Crystal  Space group  System  Method  Remark  Surface energy [J/m²]
trigonal SrGe2 (11-20)  P-3m1, No. 164  slab thickness = 10.3 Å  PET-OMat-S (machine-learned potential)  -  0.64
scheelite-type BaWO4  I41/a  (001) surface, 6.5 Å film  optB88-vdW  doubtful: it includes the strain energy of another functional's geometry  0.62
hexagonal AuMg3 (0001)  P63/mmc, No. 194  slab thickness = 8.5 Å  MACE-MPA-0 (machine-learned potential)  -  0.79
orthorhombic NiPtFe2 (1 1 0)  Pmmm, No. 47  slab thickness = 4.2 Å  PBE  doubtful: it includes the strain energy of another functional's geometry  2.06
SrSnSe2  R-3m  (11-20) surface, 8.8 Å film  PET-MAD-S 1.6 (machine-learned potential)  -  0.45
cubic CdAg2Mg (1 1 0)  Fm-3m, No. 225  slab thickness = 4.7 Å  LDA  -  1.17
monoclinic MgBe2Pb2S5 (1 0 0)  C2/m, No. 12  slab thickness = 12.9 Å  PET-OMAD-S (machine-learned potential)  -  0.12
gamma-MoC  P-6m2  (11-20) surface, 4.4 Å film  LDA  doubtful: it includes the strain energy of another functional's geometry  3.83